Relaxed structures from a DFT study of the reaction SiCl3* → SiCl2* + Cl* (decomposition of an adsorbed fragment; the group's Cl moves to a surface Si atom that is two bonds from its site, and its Si atom bonds to a surface Ge atom that is two bonds from its site) at the two atoms of one dimer (Si-SiCl3 and Si-Cl) on otherwise clean Si0.5Ge0.5(001)-2×1, strained to the lattice of Si (−2.0%)

They can include metastable forms and reference structures, such as a clean host or a free molecule. Learned potentials proposed many of the starting structures, and made any amorphous part.

A slab (Cl4Ge55H32Si58), relaxed in r2SCAN+rVV10 with the first 64 atoms held:
149
Lattice="15.3748 0 0 0 15.3748 0 0 0 25" pbc="T T F"
H 1.922 0.803 6.033
H 5.766 0.766 6
H 9.609 0.803 6.033
H 13.453 0.766 6
H 1.922 3.04 6.033
H 9.609 3.04 6.033
H 5.766 3.078 6
H 13.453 3.078 6
H 1.922 4.647 6.033
H 5.766 4.647 6.033
H 9.609 4.61 6
H 13.453 4.61 6
H 1.922 6.884 6.033
H 5.766 6.884 6.033
H 9.609 6.921 6
H 13.453 6.921 6
H 1.922 8.453 6
H 5.766 8.453 6
H 9.609 8.453 6
H 13.453 8.491 6.033
H 13.453 10.728 6.033
H 1.922 10.765 6
H 5.766 10.765 6
H 9.609 10.765 6
H 1.922 12.335 6.033
H 5.766 12.335 6.033
H 9.609 12.297 6
H 13.453 12.335 6.033
H 1.922 14.571 6.033
H 5.766 14.571 6.033
H 9.609 14.609 6
H 13.453 14.571 6.033
Si 1.922 1.922 7.018
Ge 5.766 1.922 7.018
Si 9.609 1.922 7.018
Ge 13.453 1.922 7.018
Si 1.922 5.766 7.018
Si 5.766 5.766 7.018
Ge 9.609 5.766 7.018
Ge 13.453 5.766 7.018
Ge 1.922 9.609 7.018
Ge 5.766 9.609 7.018
Ge 9.609 9.609 7.018
Si 13.453 9.609 7.018
Si 1.922 13.453 7.018
Si 5.766 13.453 7.018
Ge 9.609 13.453 7.018
Si 13.453 13.453 7.018
Si 0 1.922 8.424
Ge 3.844 1.922 8.424
Si 7.687 1.922 8.424
Ge 11.531 1.922 8.424
Ge 0 5.766 8.424
Si 3.844 5.766 8.424
Ge 7.687 5.766 8.424
Ge 11.531 5.766 8.424
Ge 0 9.609 8.424
Si 3.844 9.609 8.424
Si 7.687 9.609 8.424
Si 11.531 9.609 8.424
Ge 0 13.453 8.424
Ge 3.844 13.453 8.424
Si 7.687 13.453 8.424
Si 11.531 13.453 8.424
Si 7.678 0.001 9.785
Si 15.331 0.028 9.808
Ge 7.653 3.817 9.835
Si 11.583 3.844 9.833
Ge 15.325 3.815 9.848
Si 3.882 3.869 9.783
Ge 3.849 7.687 9.828
Ge 11.554 7.717 9.835
Si 15.364 7.686 9.816
Ge 3.869 11.502 9.831
Si 7.691 11.528 9.779
Si 11.544 11.533 9.783
Si 15.356 11.535 9.821
Ge 7.667 7.711 9.851
Ge 11.567 15.345 9.853
Ge 3.845 15.372 9.876
Si 1.857 0.029 11.146
Ge 1.973 3.818 11.149
Si 1.882 7.716 11.14
Si 1.899 11.513 11.119
Si 9.614 11.529 11.103
Si 9.58 15.36 11.134
Ge 9.638 3.801 11.172
Si 9.62 7.717 11.167
Si 13.486 0.009 11.292
Ge 5.724 3.849 11.315
Si 13.426 3.822 11.305
Ge 13.493 7.716 11.3
Ge 5.818 11.509 11.293
Ge 13.447 11.556 11.281
Ge 5.808 15.361 11.319
Ge 5.752 7.695 11.368
Si 1.924 1.895 12.523
Si 9.6 1.857 12.521
Ge 1.922 5.793 12.541
Ge 9.582 5.787 12.536
Si 1.902 9.628 12.463
Si 9.569 9.63 12.467
Ge 1.901 13.449 12.494
Si 9.582 13.443 12.454
Si 13.44 1.92 12.684
Si 13.506 9.637 12.727
Si 13.487 13.493 12.715
Ge 5.715 1.915 12.8
Ge 13.512 5.748 12.758
Ge 5.769 5.754 12.842
Ge 5.768 9.625 12.849
Ge 5.78 13.425 12.806
Ge 11.467 1.818 14.046
Ge 0.041 1.869 14.035
Si 0.106 9.546 14.004
Ge 11.465 9.568 13.979
Si 3.668 9.7 14.026
Ge 11.454 13.63 14
Si 3.689 1.994 14.081
Ge 7.774 1.996 14.119
Ge 11.489 5.801 14.117
Si 0.098 5.925 14.129
Si 7.85 9.71 14.061
Si 3.738 13.266 14.08
Si 7.832 13.318 14.051
Si 0.041 13.581 14.073
Ge 3.761 5.638 14.228
Ge 7.806 5.687 14.193
Si 0.949 3.896 14.845
Si 2.797 7.697 14.824
Si 0.939 11.573 14.776
Si 8.696 15.326 14.83
Si 10.517 3.806 14.872
Ge 10.496 11.592 14.87
Ge 2.86 15.306 14.883
Si 10.766 7.723 15.311
Si 8.372 7.759 15.273
Si 0.566 7.775 15.539
Si 8.217 11.53 15.563
Ge 0.477 0.005 15.691
Ge 10.976 0.005 15.713
Ge 3.204 3.743 15.749
Ge 3.206 11.477 15.66
Ge 8.278 3.8 15.794
Cl 5.533 8.777 17.13
Cl 11.582 7.791 17.213
Si 7.416 7.972 17.39
Cl 7.17 6.174 18.333
Cl 8.434 9.209 18.655

A slab (Cl4Ge55H32Si58), relaxed in r2SCAN+rVV10 with the first 64 atoms held:
149
Lattice="15.3748 0 0 0 15.3748 0 0 0 25" pbc="T T F"
H 1.922 0.803 6.033
H 5.766 0.766 6
H 9.609 0.803 6.033
H 13.453 0.766 6
H 1.922 3.04 6.033
H 9.609 3.04 6.033
H 5.766 3.078 6
H 13.453 3.078 6
H 1.922 4.647 6.033
H 5.766 4.647 6.033
H 9.609 4.61 6
H 13.453 4.61 6
H 1.922 6.884 6.033
H 5.766 6.884 6.033
H 9.609 6.921 6
H 13.453 6.921 6
H 1.922 8.453 6
H 5.766 8.453 6
H 9.609 8.453 6
H 13.453 8.491 6.033
H 13.453 10.728 6.033
H 1.922 10.765 6
H 5.766 10.765 6
H 9.609 10.765 6
H 1.922 12.335 6.033
H 5.766 12.335 6.033
H 9.609 12.297 6
H 13.453 12.335 6.033
H 1.922 14.571 6.033
H 5.766 14.571 6.033
H 9.609 14.609 6
H 13.453 14.571 6.033
Si 1.922 1.922 7.018
Ge 5.766 1.922 7.018
Si 9.609 1.922 7.018
Ge 13.453 1.922 7.018
Si 1.922 5.766 7.018
Si 5.766 5.766 7.018
Ge 9.609 5.766 7.018
Ge 13.453 5.766 7.018
Ge 1.922 9.609 7.018
Ge 5.766 9.609 7.018
Ge 9.609 9.609 7.018
Si 13.453 9.609 7.018
Si 1.922 13.453 7.018
Si 5.766 13.453 7.018
Ge 9.609 13.453 7.018
Si 13.453 13.453 7.018
Si 0 1.922 8.424
Ge 3.844 1.922 8.424
Si 7.687 1.922 8.424
Ge 11.531 1.922 8.424
Ge 0 5.766 8.424
Si 3.844 5.766 8.424
Ge 7.687 5.766 8.424
Ge 11.531 5.766 8.424
Ge 0 9.609 8.424
Si 3.844 9.609 8.424
Si 7.687 9.609 8.424
Si 11.531 9.609 8.424
Ge 0 13.453 8.424
Ge 3.844 13.453 8.424
Si 7.687 13.453 8.424
Si 11.531 13.453 8.424
Si 7.684 0.001 9.785
Si 15.334 0.029 9.812
Ge 7.65 3.817 9.844
Si 11.582 3.842 9.824
Ge 15.306 3.811 9.832
Si 3.863 3.87 9.795
Si 0 7.687 9.827
Ge 3.86 7.69 9.81
Ge 7.685 7.716 9.838
Ge 3.853 11.504 9.844
Si 7.678 11.528 9.783
Si 11.54 11.531 9.77
Si 15.354 11.533 9.81
Ge 3.862 0.001 9.865
Ge 11.57 7.717 9.851
Ge 11.561 15.34 9.873
Si 1.879 0.034 11.123
Ge 1.933 3.818 11.145
Si 1.915 7.723 11.134
Si 1.877 11.514 11.134
Si 9.609 11.525 11.086
Ge 9.648 3.803 11.168
Si 9.617 7.725 11.17
Ge 13.445 11.542 11.248
Si 9.565 15.347 11.163
Ge 5.818 -0.001 11.314
Ge 5.713 3.846 11.333
Si 13.421 3.812 11.292
Ge 5.768 7.707 11.33
Ge 13.515 7.703 11.335
Ge 5.805 11.532 11.316
Si 13.493 15.37 11.313
Si 1.927 1.889 12.51
Si 9.598 1.867 12.53
Ge 1.918 5.799 12.523
Ge 9.665 5.791 12.524
Si 1.904 9.621 12.479
Si 9.643 9.645 12.463
Si 9.586 13.407 12.467
Ge 1.903 13.472 12.481
Si 13.44 1.912 12.69
Si 13.489 9.652 12.726
Si 13.493 13.459 12.704
Ge 5.714 1.92 12.825
Ge 13.499 5.709 12.772
Ge 5.751 5.785 12.821
Ge 5.747 9.619 12.835
Ge 5.781 13.452 12.828
Ge 0.049 2.044 14.027
Si 7.846 9.63 14.015
Si 0.089 9.723 13.998
Ge 11.472 9.709 14.005
Si 0.052 13.275 14.042
Ge 11.471 13.303 13.985
Si 3.674 1.775 14.078
Ge 7.788 1.774 14.128
Ge 11.474 2.059 14.067
Si 0.103 5.619 14.114
Ge 11.48 5.678 14.134
Ge 7.802 5.835 14.14
Si 3.667 9.509 14.062
Si 7.836 13.543 14.085
Si 3.724 13.62 14.086
Ge 3.741 5.944 14.195
Si 0.906 7.689 14.77
Ge 2.815 3.833 14.921
Ge 2.813 11.573 14.854
Si 8.786 11.579 14.856
Ge 0.907 15.317 14.9
Ge 10.564 15.352 14.869
Ge 8.789 3.805 15.011
Si 10.973 7.729 15.213
Si 8.574 7.788 15.273
Si 0.512 11.491 15.535
Si 0.516 3.833 15.615
Si 3.084 7.795 15.592
Si 8.281 15.299 15.618
Ge 3.283 0.003 15.727
Si 11.093 3.841 15.671
Ge 11.07 11.522 15.705
Cl 11.772 7.819 17.13
Si 7.897 7.904 17.486
Cl 5.859 7.967 17.664
Cl 8.643 9.606 18.347
Cl 8.57 6.266 18.508

A slab (Cl4Ge55H32Si58), relaxed in r2SCAN+rVV10 with the first 64 atoms held:
149
Lattice="15.3748 0 0 0 15.3748 0 0 0 25" pbc="T T F"
H 1.922 0.803 6.033
H 5.766 0.766 6
H 9.609 0.803 6.033
H 13.453 0.766 6
H 1.922 3.04 6.033
H 9.609 3.04 6.033
H 5.766 3.078 6
H 13.453 3.078 6
H 1.922 4.647 6.033
H 5.766 4.647 6.033
H 9.609 4.61 6
H 13.453 4.61 6
H 1.922 6.884 6.033
H 5.766 6.884 6.033
H 9.609 6.921 6
H 13.453 6.921 6
H 1.922 8.453 6
H 5.766 8.453 6
H 9.609 8.453 6
H 13.453 8.491 6.033
H 13.453 10.728 6.033
H 1.922 10.765 6
H 5.766 10.765 6
H 9.609 10.765 6
H 1.922 12.335 6.033
H 5.766 12.335 6.033
H 9.609 12.297 6
H 13.453 12.335 6.033
H 1.922 14.571 6.033
H 5.766 14.571 6.033
H 9.609 14.609 6
H 13.453 14.571 6.033
Si 1.922 1.922 7.018
Ge 5.766 1.922 7.018
Si 9.609 1.922 7.018
Ge 13.453 1.922 7.018
Si 1.922 5.766 7.018
Si 5.766 5.766 7.018
Ge 9.609 5.766 7.018
Ge 13.453 5.766 7.018
Ge 1.922 9.609 7.018
Ge 5.766 9.609 7.018
Ge 9.609 9.609 7.018
Si 13.453 9.609 7.018
Si 1.922 13.453 7.018
Si 5.766 13.453 7.018
Ge 9.609 13.453 7.018
Si 13.453 13.453 7.018
Si 0 1.922 8.424
Ge 3.844 1.922 8.424
Si 7.687 1.922 8.424
Ge 11.531 1.922 8.424
Ge 0 5.766 8.424
Si 3.844 5.766 8.424
Ge 7.687 5.766 8.424
Ge 11.531 5.766 8.424
Ge 0 9.609 8.424
Si 3.844 9.609 8.424
Si 7.687 9.609 8.424
Si 11.531 9.609 8.424
Ge 0 13.453 8.424
Ge 3.844 13.453 8.424
Si 7.687 13.453 8.424
Si 11.531 13.453 8.424
Si 7.675 0.002 9.785
Si 15.323 0.027 9.811
Ge 7.656 3.817 9.836
Si 11.584 3.842 9.834
Ge 15.325 3.814 9.844
Si 3.886 3.868 9.786
Ge 3.842 7.687 9.824
Ge 11.556 7.719 9.839
Si 15.359 7.688 9.819
Ge 3.864 11.503 9.828
Si 7.698 11.527 9.771
Si 11.558 11.533 9.78
Si 15.354 11.535 9.82
Ge 3.834 -0.001 9.876
Ge 7.673 7.711 9.852
Ge 11.557 15.343 9.86
Ge 1.972 3.812 11.143
Si 1.878 7.715 11.142
Si 1.897 11.511 11.118
Si 9.621 11.528 11.087
Si 9.565 15.352 11.147
Si 1.85 0.026 11.151
Ge 9.64 3.794 11.176
Si 9.621 7.716 11.174
Ge 5.801 0 11.311
Si 13.479 0.001 11.301
Ge 5.73 3.849 11.321
Si 13.43 3.821 11.304
Ge 13.491 7.728 11.312
Ge 5.824 11.515 11.274
Ge 13.457 11.559 11.289
Ge 5.75 7.685 11.355
Si 1.924 1.896 12.525
Si 9.603 1.853 12.54
Ge 1.92 5.786 12.534
Ge 9.597 5.782 12.537
Si 1.905 9.628 12.466
Si 9.652 9.641 12.463
Ge 1.898 13.443 12.497
Si 9.641 13.424 12.452
Si 13.441 1.92 12.684
Si 13.488 9.645 12.748
Si 13.463 13.492 12.734
Ge 5.723 1.915 12.812
Ge 13.516 5.747 12.751
Ge 5.772 5.758 12.845
Ge 5.744 9.63 12.813
Ge 5.758 13.429 12.78
Ge 0.041 1.87 14.038
Si 0.104 9.551 14.002
Si 7.84 9.631 13.991
Si 3.669 9.703 14.036
Ge 11.463 9.71 14.035
Si 7.814 13.432 14.024
Ge 11.431 13.471 14.032
Ge 11.477 1.818 14.061
Si 3.69 2 14.083
Ge 11.506 5.808 14.12
Si 0.1 5.922 14.124
Si 3.734 13.269 14.085
Si 0.035 13.575 14.073
Ge 7.777 2.012 14.151
Ge 3.757 5.636 14.217
Ge 7.815 5.69 14.188
Si 0.949 3.896 14.849
Si 2.794 7.695 14.816
Si 0.945 11.573 14.783
Si 8.791 15.373 14.841
Si 10.536 3.816 14.884
Si 8.865 11.541 14.859
Ge 2.857 15.312 14.883
Si 8.45 7.748 15.243
Si 10.841 7.774 15.273
Si 0.567 7.776 15.531
Ge 0.476 0.001 15.689
Ge 3.22 11.479 15.672
Ge 11.127 11.585 15.678
Ge 11.054 15.321 15.685
Ge 3.208 3.748 15.754
Ge 8.291 3.828 15.811
Cl 11.571 7.814 17.214
Cl 5.491 8.091 17.211
Si 7.548 8.086 17.351
Cl 8.099 9.923 18.087
Cl 8.076 6.659 18.707

A slab (Cl4Ge55H34Si58), relaxed in r2SCAN+rVV10 with the first 64 atoms held:
151
Lattice="15.3748 0 0 0 15.3748 0 0 0 25" pbc="T T F"
H 1.922 0.803 6.033
H 5.766 0.766 6
H 9.609 0.803 6.033
H 13.453 0.766 6
H 1.922 3.04 6.033
H 9.609 3.04 6.033
H 5.766 3.078 6
H 13.453 3.078 6
H 1.922 4.647 6.033
H 5.766 4.647 6.033
H 9.609 4.61 6
H 13.453 4.61 6
H 1.922 6.884 6.033
H 5.766 6.884 6.033
H 9.609 6.921 6
H 13.453 6.921 6
H 1.922 8.453 6
H 5.766 8.453 6
H 9.609 8.453 6
H 13.453 8.491 6.033
H 13.453 10.728 6.033
H 1.922 10.765 6
H 5.766 10.765 6
H 9.609 10.765 6
H 1.922 12.335 6.033
H 5.766 12.335 6.033
H 9.609 12.297 6
H 13.453 12.335 6.033
H 1.922 14.571 6.033
H 5.766 14.571 6.033
H 9.609 14.609 6
H 13.453 14.571 6.033
Si 1.922 1.922 7.018
Ge 5.766 1.922 7.018
Si 9.609 1.922 7.018
Ge 13.453 1.922 7.018
Si 1.922 5.766 7.018
Si 5.766 5.766 7.018
Ge 9.609 5.766 7.018
Ge 13.453 5.766 7.018
Ge 1.922 9.609 7.018
Ge 5.766 9.609 7.018
Ge 9.609 9.609 7.018
Si 13.453 9.609 7.018
Si 1.922 13.453 7.018
Si 5.766 13.453 7.018
Ge 9.609 13.453 7.018
Si 13.453 13.453 7.018
Si 0 1.922 8.424
Ge 3.844 1.922 8.424
Si 7.687 1.922 8.424
Ge 11.531 1.922 8.424
Ge 0 5.766 8.424
Si 3.844 5.766 8.424
Ge 7.687 5.766 8.424
Ge 11.531 5.766 8.424
Ge 0 9.609 8.424
Si 3.844 9.609 8.424
Si 7.687 9.609 8.424
Si 11.531 9.609 8.424
Ge 0 13.453 8.424
Ge 3.844 13.453 8.424
Si 7.687 13.453 8.424
Si 11.531 13.453 8.424
Si 7.677 0.004 9.799
Si 15.316 0.029 9.813
Ge 7.659 3.815 9.825
Si 11.604 3.828 9.818
Ge 15.326 3.81 9.842
Si 3.877 3.861 9.777
Ge 3.832 7.695 9.813
Ge 7.671 7.716 9.845
Ge 11.567 7.733 9.823
Si 15.367 7.689 9.813
Ge 3.877 11.498 9.841
Si 7.696 11.525 9.783
Si 11.538 11.524 9.795
Si 15.355 11.534 9.823
Ge 3.835 0.003 9.882
Ge 11.536 15.351 9.875
Ge 1.971 3.809 11.143
Ge 9.657 3.757 11.129
Si 1.881 7.712 11.144
Si 9.632 7.759 11.141
Si 1.901 11.507 11.121
Si 9.603 11.506 11.128
Si 1.844 0.022 11.15
Si 9.549 0 11.196
Ge 5.804 0.002 11.328
Si 13.468 0.008 11.304
Ge 5.724 3.834 11.294
Si 13.438 3.806 11.305
Ge 5.734 7.715 11.329
Ge 13.502 7.72 11.293
Ge 5.836 11.508 11.312
Ge 13.45 11.554 11.288
Ge 9.758 5.784 12.372
Si 1.907 1.892 12.523
Ge 1.948 5.782 12.535
Si 1.904 9.623 12.47
Si 9.57 9.613 12.536
Ge 1.901 13.441 12.5
Si 9.617 13.422 12.462
Si 9.569 1.895 12.595
Si 13.405 1.912 12.708
Ge 13.549 5.745 12.727
Si 13.497 9.63 12.733
Si 13.475 13.492 12.725
Ge 5.709 1.933 12.831
Ge 5.736 5.766 12.757
Ge 5.768 13.438 12.806
Ge 5.765 9.606 12.864
Ge 7.893 5.801 13.82
Ge 0.02 1.858 14.038
Ge 11.521 5.76 14.034
Si 0.102 9.538 14.006
Ge 11.463 9.6 13.995
Si 3.668 9.698 14.04
Si 7.841 13.415 14.017
Ge 11.439 13.542 14.011
Ge 11.42 1.873 14.083
Si 3.666 1.995 14.083
Si 0.117 5.913 14.11
Si 3.735 13.267 14.092
Si 0.037 13.569 14.074
Ge 3.783 5.628 14.226
Si 7.817 9.573 14.157
Ge 7.731 2.006 14.255
Si 0.944 3.881 14.833
Si 2.805 7.686 14.819
Si 0.94 11.563 14.782
Ge 2.847 15.305 14.89
Si 8.793 15.358 14.924
Si 10.864 7.674 15.244
Si 10.92 3.863 15.298
Si 8.474 7.572 15.306
Si 8.457 11.535 15.292
Ge 10.891 11.557 15.3
Ge 8.499 4.079 15.431
Si 0.578 7.757 15.527
Ge 3.211 11.476 15.674
Ge 0.466 15.371 15.692
Ge 11.071 15.356 15.69
Ge 3.196 3.738 15.752
H 11.509 3.875 16.667
H 11.447 11.55 16.728
Si 7.855 5.92 16.942
Cl 5.806 5.968 17.207
Cl 11.678 7.727 17.152
Cl 7.655 11.616 17.206
Cl 8.713 5.955 18.807

A slab (Cl4Ge55H32Si58), relaxed in r2SCAN+rVV10 with the first 64 atoms held:
149
Lattice="15.3748 0 0 0 15.3748 0 0 0 25" pbc="T T F"
H 1.922 0.803 6.033
H 5.766 0.766 6
H 9.609 0.803 6.033
H 13.453 0.766 6
H 1.922 3.04 6.033
H 9.609 3.04 6.033
H 5.766 3.078 6
H 13.453 3.078 6
H 1.922 4.647 6.033
H 5.766 4.647 6.033
H 9.609 4.61 6
H 13.453 4.61 6
H 1.922 6.884 6.033
H 5.766 6.884 6.033
H 9.609 6.921 6
H 13.453 6.921 6
H 1.922 8.453 6
H 5.766 8.453 6
H 9.609 8.453 6
H 13.453 8.491 6.033
H 13.453 10.728 6.033
H 1.922 10.765 6
H 5.766 10.765 6
H 9.609 10.765 6
H 1.922 12.335 6.033
H 5.766 12.335 6.033
H 9.609 12.297 6
H 13.453 12.335 6.033
H 1.922 14.571 6.033
H 5.766 14.571 6.033
H 9.609 14.609 6
H 13.453 14.571 6.033
Si 1.922 1.922 7.018
Ge 5.766 1.922 7.018
Si 9.609 1.922 7.018
Ge 13.453 1.922 7.018
Si 1.922 5.766 7.018
Si 5.766 5.766 7.018
Ge 9.609 5.766 7.018
Ge 13.453 5.766 7.018
Ge 1.922 9.609 7.018
Ge 5.766 9.609 7.018
Ge 9.609 9.609 7.018
Si 13.453 9.609 7.018
Si 1.922 13.453 7.018
Si 5.766 13.453 7.018
Ge 9.609 13.453 7.018
Si 13.453 13.453 7.018
Si 0 1.922 8.424
Ge 3.844 1.922 8.424
Si 7.687 1.922 8.424
Ge 11.531 1.922 8.424
Ge 0 5.766 8.424
Si 3.844 5.766 8.424
Ge 7.687 5.766 8.424
Ge 11.531 5.766 8.424
Ge 0 9.609 8.424
Si 3.844 9.609 8.424
Si 7.687 9.609 8.424
Si 11.531 9.609 8.424
Ge 0 13.453 8.424
Ge 3.844 13.453 8.424
Si 7.687 13.453 8.424
Si 11.531 13.453 8.424
Si 7.678 0.003 9.799
Si 15.317 0.029 9.811
Ge 7.66 3.815 9.827
Si 11.604 3.827 9.819
Ge 15.327 3.81 9.842
Si 3.878 3.861 9.777
Ge 3.829 7.695 9.811
Ge 7.668 7.717 9.843
Ge 11.565 7.734 9.824
Si 15.367 7.689 9.812
Ge 3.878 11.498 9.842
Si 7.697 11.525 9.785
Si 11.538 11.524 9.795
Si 15.356 11.534 9.822
Ge 3.835 0.003 9.88
Ge 11.534 15.351 9.877
Si 1.845 0.023 11.149
Ge 1.972 3.81 11.143
Ge 9.659 3.755 11.134
Si 1.879 7.712 11.143
Si 9.628 7.761 11.14
Si 1.901 11.508 11.121
Si 9.605 11.504 11.133
Si 9.548 15.372 11.202
Ge 5.802 0.003 11.326
Si 13.469 0.008 11.3
Ge 5.725 3.834 11.295
Si 13.439 3.807 11.304
Ge 5.729 7.716 11.325
Ge 13.501 7.718 11.291
Ge 5.836 11.507 11.314
Ge 13.451 11.553 11.287
Ge 9.755 5.785 12.371
Si 1.908 1.892 12.522
Ge 1.947 5.782 12.535
Si 1.902 9.624 12.47
Si 9.564 9.615 12.541
Ge 1.901 13.442 12.499
Si 9.611 13.415 12.471
Si 9.567 1.895 12.606
Si 13.411 1.912 12.704
Ge 13.55 5.744 12.727
Si 13.499 9.628 12.729
Si 13.48 13.492 12.721
Ge 5.71 1.931 12.832
Ge 5.733 5.769 12.755
Ge 5.766 13.441 12.805
Ge 5.763 9.603 12.864
Ge 7.887 5.808 13.818
Ge 0.023 1.857 14.038
Ge 11.526 5.758 14.036
Si 0.102 9.536 14.007
Ge 11.469 9.592 13.992
Si 3.666 9.698 14.04
Si 7.833 13.416 14.022
Ge 11.451 13.547 14.011
Ge 11.433 1.87 14.084
Si 3.667 1.995 14.083
Si 0.117 5.912 14.109
Si 3.733 13.268 14.092
Si 0.038 13.569 14.073
Ge 3.781 5.628 14.226
Si 7.811 9.571 14.159
Ge 7.726 2.007 14.265
Si 0.943 3.881 14.835
Si 2.802 7.686 14.817
Si 0.937 11.562 14.781
Ge 2.846 15.305 14.89
Si 8.792 15.359 14.919
Si 10.865 7.671 15.244
Si 10.918 3.86 15.285
Si 8.475 7.573 15.309
Si 8.447 11.534 15.291
Ge 10.891 11.554 15.3
Ge 8.503 4.084 15.43
Si 0.575 7.756 15.528
Ge 3.21 11.476 15.674
Ge 0.465 15.369 15.693
Ge 11.07 15.356 15.686
Ge 3.195 3.739 15.752
Si 7.855 5.921 16.944
Cl 5.804 5.965 17.201
Cl 11.678 7.731 17.151
Cl 7.633 11.61 17.201
Cl 8.704 5.962 18.812

A slab (Cl4Ge55H32Si58), relaxed in r2SCAN+rVV10 with the first 64 atoms held:
149
Lattice="15.3748 0 0 0 15.3748 0 0 0 25" pbc="T T F"
H 1.922 0.803 6.033
H 5.766 0.766 6
H 9.609 0.803 6.033
H 13.453 0.766 6
H 1.922 3.04 6.033
H 9.609 3.04 6.033
H 5.766 3.078 6
H 13.453 3.078 6
H 1.922 4.647 6.033
H 5.766 4.647 6.033
H 9.609 4.61 6
H 13.453 4.61 6
H 1.922 6.884 6.033
H 5.766 6.884 6.033
H 9.609 6.922 6
H 13.453 6.922 6
H 1.922 8.453 6
H 5.766 8.453 6
H 9.609 8.453 6
H 13.453 8.491 6.033
H 13.453 10.728 6.033
H 1.922 10.765 6
H 5.766 10.765 6
H 9.609 10.765 6
H 1.922 12.335 6.033
H 5.766 12.335 6.033
H 9.609 12.297 6
H 13.453 12.335 6.033
H 1.922 14.571 6.033
H 5.766 14.571 6.033
H 9.609 14.609 6
H 13.453 14.571 6.033
Si 1.922 1.922 7.018
Ge 5.766 1.922 7.018
Si 9.609 1.922 7.018
Ge 13.453 1.922 7.018
Si 1.922 5.766 7.018
Si 5.766 5.766 7.018
Ge 9.609 5.766 7.018
Ge 13.453 5.766 7.018
Ge 1.922 9.609 7.018
Ge 5.766 9.609 7.018
Ge 9.609 9.609 7.018
Si 13.453 9.609 7.018
Si 1.922 13.453 7.018
Si 5.766 13.453 7.018
Ge 9.609 13.453 7.018
Si 13.453 13.453 7.018
Si 0 1.922 8.424
Ge 3.844 1.922 8.424
Si 7.687 1.922 8.424
Ge 11.531 1.922 8.424
Ge 0 5.766 8.424
Si 3.844 5.766 8.424
Ge 7.687 5.766 8.424
Ge 11.531 5.766 8.424
Ge 0 9.609 8.424
Si 3.844 9.609 8.424
Si 7.687 9.609 8.424
Si 11.531 9.609 8.424
Ge 0 13.453 8.424
Ge 3.844 13.453 8.424
Si 7.687 13.453 8.424
Si 11.531 13.453 8.424
Si 7.673 0.005 9.794
Si 15.315 0.027 9.814
Ge 7.66 3.816 9.826
Si 11.607 3.828 9.817
Ge 15.329 3.81 9.841
Si 3.879 3.861 9.779
Ge 3.83 7.695 9.815
Ge 7.666 7.715 9.844
Ge 11.566 7.735 9.827
Si 15.362 7.691 9.816
Ge 3.876 11.498 9.842
Si 7.7 11.525 9.783
Si 11.541 11.525 9.798
Si 15.353 11.534 9.823
Ge 3.834 0.002 9.884
Ge 11.538 15.35 9.874
Ge 1.972 3.807 11.144
Ge 9.66 3.761 11.126
Si 1.878 7.71 11.146
Si 9.624 7.757 11.139
Si 1.899 11.506 11.121
Si 9.604 11.51 11.134
Si 1.843 0.022 11.152
Si 9.546 0.004 11.185
Ge 5.805 0.003 11.33
Si 13.468 0 11.306
Ge 5.726 3.833 11.297
Si 13.442 3.807 11.302
Ge 5.734 7.712 11.333
Ge 13.498 7.731 11.303
Ge 5.841 11.506 11.309
Ge 13.453 11.554 11.293
Ge 9.758 5.784 12.376
Si 1.906 1.891 12.525
Ge 1.946 5.78 12.536
Si 1.901 9.623 12.471
Si 9.593 9.613 12.543
Ge 1.9 13.439 12.499
Si 9.643 13.434 12.463
Si 9.568 1.897 12.587
Si 13.412 1.91 12.698
Ge 13.555 5.746 12.722
Si 13.462 13.488 12.738
Ge 5.71 1.93 12.836
Ge 5.735 5.764 12.763
Si 13.479 9.64 12.752
Ge 5.768 13.433 12.804
Ge 5.766 9.61 12.865
Ge 7.892 5.788 13.828
Ge 0.019 1.858 14.04
Ge 11.533 5.779 14.031
Si 0.098 9.541 14.007
Si 3.666 9.699 14.043
Ge 11.449 9.677 14.045
Si 7.839 13.431 14.036
Ge 11.427 1.856 14.064
Si 3.665 1.996 14.087
Si 0.117 5.912 14.112
Si 3.733 13.269 14.092
Ge 11.434 13.467 14.05
Si 0.034 13.568 14.074
Ge 3.778 5.627 14.227
Si 7.811 9.55 14.181
Ge 7.739 1.99 14.255
Si 0.938 3.88 14.839
Si 2.801 7.686 14.818
Si 0.938 11.564 14.787
Si 8.865 11.519 14.891
Ge 2.844 15.306 14.891
Si 8.844 15.353 14.919
Si 10.894 7.701 15.244
Si 10.927 3.857 15.259
Si 8.509 7.554 15.306
Ge 8.503 4.065 15.44
Si 0.575 7.759 15.526
Ge 3.211 11.478 15.675
Ge 11.129 11.564 15.669
Ge 11.112 15.341 15.687
Ge 0.463 15.369 15.693
Ge 3.192 3.739 15.756
Si 7.873 5.916 16.946
Cl 11.802 3.825 17.14
Cl 5.818 5.973 17.179
Cl 11.683 7.742 17.16
Cl 8.697 5.961 18.823
